Computed values

Cr3Al4 [I4/mmm], (100) surface, 6.0 Å film
functional: AM05
remark: doubtful: the cells may be in different spin or electronic states, so their differences needn't come from the stated change
net magnetic moment: 0.39 μB/atom

MgAg2Ga5 [Pbam]
functional: PBEsol
lattice constant a: 5.483 Å
lattice constant b: 13.11 Å
lattice constant c: 3.884 Å

KNaGdTaO5 [P4/nmm], (100) surface, 5.6 Å film
functional: HISS
ionization energy: 6.59 eV

orthorhombic-II hafnium(IV) oxide, Co_Hf, 12.5% Co
functional: r2SCAN
largest spin moment on one atom: 3.119 μB

Ca2Ru4B2SnSi3 [I4mm]
functional: LDA
density of states within about 0.4 eV of the Fermi level: 0.327 states/eV per atom
energy of mixing from CaRu2BSi2 and CaRu2BSn2 in the P4/mmm structure: 8.116 meV/atom

La2Sc2In2O [I4/mmm]
functional: LDA
density of states within about 0.4 eV of the Fermi level: 0.683 states/eV per atom

Ca₂Pd₃AgAs₄ (calcium palladium silver arsenide) [P4̄m2, #115]
functional: mTASK
density of states within about 0.4 eV of the Fermi level: 0.307 states/eV per atom

Sc₂GaAl₂N₅ (scandium gallium aluminum nitride) [R3̄m, #166]
functional: PBEsol
formation energy: -1.33 eV/atom